DFT results

We ran MACE-MPA-0 (machine-learned potential) on MgGeS3 (space group R-3) and found that its bulk modulus is 70 GPa.
We ran SevenNet-0 (machine-learned potential) on ZnPt2In (space group Cmcm) and found that its bulk modulus is 145 GPa.
When YHgO6I (space group P312) is calculated with MACE-MPA-0 (machine-learned potential), the bulk modulus is 121 GPa.
When Sn2Ge3Si3 (space group Cm) is calculated with PBEsol, the bulk modulus is 67 GPa.
We ran PET-MAD-S 1.6 (machine-learned potential) on SrCa3Li2 (space group P4mm) and found that its bulk modulus is 15 GPa.
When ZnNi2Cu3 (space group P6/mmm) is calculated with PBEsol, the bulk modulus is 153 GPa.
We ran PBEsol on AuPdAgIn (space group Pmmm) and found that its bulk modulus is 141 GPa.
When W3MoAl2C2 (space group P3m1) is calculated with PBEsol, the bulk modulus is 218 GPa.
We ran PBEsol on Ag2TiS3 (space group Cc) and found that its bulk modulus is 46 GPa.
We ran PBEsol on HfVO4 (space group I41md) and found that its bulk modulus is 224 GPa.
When RhCu2Ga (space group P4/mmm) is calculated with PET-MAD-S 1.6 (machine-learned potential), the bulk modulus is 159 GPa.
When In3Al4P4As3 (space group R3m) is calculated with PET-OMat-S (machine-learned potential), the bulk modulus is 65 GPa.